| crystal | system | theory | remark | Arrhenius activation energy of molecular desorption (250 °C) [eV] | log10 of the rate constant of molecular desorption in s⁻¹ (150 °C) | log10 of the rate constant of molecular desorption in s⁻¹ (250 °C) | log10 of the rate constant of molecular desorption in s⁻¹ (350 °C) | log10 of the rate constant of molecular desorption in s⁻¹ (450 °C) |
|---|---|---|---|---|---|---|---|---|
| a-HfO₂ (6.7 OH/nm²) bearing O-MoO₂Br* from O-H* + MoO₂Br₂ → O-MoO₂Br* + HBr | H2 adsorbed, 1.19 nm² supercell | transition-state theory on rev-vdW-DF2//r²SCAN+rVV10 | not checked against measurements; one patch of a glass that a learned potential made | 0.02 | 12.8 | 12.9 | 12.9 | 12.9 |